Computed values

Crystal  Space group  Theory  Frequency of the highest polar LO mode [cm^-1]
rubidium terbium sulfide (RbTbS2)  R-3m  r2SCAN and r2SCAN+rVV10  295
bismuth scandium chromium oxide (Bi2ScCrO6)  P2_1/c  r2SCAN+U and HSE06  640
bismuth indium chromium oxide (Bi2InCrO6)  P2_1/c  r2SCAN+U and HSE06  621
bulk Janus 3R-molybdenum sulfide selenide  -  r2SCAN and r2SCAN+rVV10  441